Simulation summary

film of indium on InGaAs2(110) / r²SCAN with HSE06 band edges (remark: this method failed a lab check: a barrier's change between two contacts on one III–V crystal; this method failed a lab check: a barrier's change between two nitrides or other such compounds on Si or Ge) / n-type Schottky barrier: 0.10 eV / p-type Schottky barrier: 0.42 eV
tetragonal molybdenum disilicide (110)/orthorhombic strontium bismuth tantalate (100) / r²SCAN+rVV10 with HSE06 band edges (remark: this method failed a lab check: a barrier's change between two metals on one substrate) / n-type Schottky barrier: 0.24 eV / p-type Schottky barrier: 3.50 eV
film of tantalum trialuminide on germanium(001) / r²SCAN with HSE06 band edges (remark: this method failed its lab check) / n-type Schottky barrier: 0.57 eV / p-type Schottky barrier: 0.08 eV
I41/amd Sn(110) on C2/m Zn2V2O7(111) / r²SCAN+rVV10 with HSE06 band edges (remark: this method failed a lab check: a barrier's change between two metals on one substrate) / n-type Schottky barrier: 0.37 eV / p-type Schottky barrier: 3.08 eV
film of Hf2Ga on diamond(001) / r²SCAN with HSE06 band edges (remark: this method failed its lab check) / n-type Schottky barrier: 4.32 eV / p-type Schottky barrier: 0.98 eV
film of ScAu on AlGaSb2(001) / r²SCAN with HSE06 band edges (remark: this method failed its lab check) / n-type Schottky barrier: 0.41 eV / p-type Schottky barrier: 0.44 eV
R-3m PdCoO2(01-12) on P63mc ZnO(10-10) / r²SCAN+rVV10 with HSE06 band edges (remark: this method failed a lab check: a barrier's change between two metals on one substrate) / n-type Schottky barrier: 0.53 eV / p-type Schottky barrier: 1.99 eV
orthorhombic Pd2B(010)/tin selenide (010) [Cmcm] / r²SCAN+rVV10 with HSE06 band edges (remark: this method failed a lab check: a barrier's change between two metals on one substrate) / n-type Schottky barrier: 0.08 eV / p-type Schottky barrier: 0.41 eV